Compound & Case & Functional & Remark & Average length of the stretching bonds [Å] & Bond-parallel Cartesian force constant k$_∥$ between the two bonded atoms [eV/Å²] & Band composition (share of the assigned motion) [%] \\
\hline
amorphous InGaZnO$_4$ with a surface OH density of 6.9 nm⁻² & band of the symmetric Al-C stretch of CH3 bonded to Al (mixed with the rock of CH3 bonded to Al; one mode per cell) at the reacting site after the step O-H* + AlMe3 → O-AlMe2* + CH4, cell area 1.2 nm² & r2SCAN+rVV10 & one small patch, and a learned potential made the glass; the product may have lower forms & 1.966 & 11.6 & 42 \\